First-principles data

Compound & Space group & System & Method & Remark & ΔHf [eV per atom] \\
\hline
trigonal MgGeN2 & P3m1 & - & PET-OMat-S+D3(BJ) (machine-learned potential) & - & -0.5 \\
monoclinic Si8C5Ge3 & Cm & - & DFT-r2SCAN & - & 0.2 \\
monoclinic Cd2SSe & Cm & Cm site ordering, fraction of unlike pairs = 56% & PET-OMAD-S (machine-learned potential) & - & -0.6 \\
rhombohedral Sc2InAlO6 & R3 & R3 site ordering, fraction of unlike pairs = 23% & DFT-PBEsol & doubtful: it includes the strain energy of another functional's geometry & -3.0 \\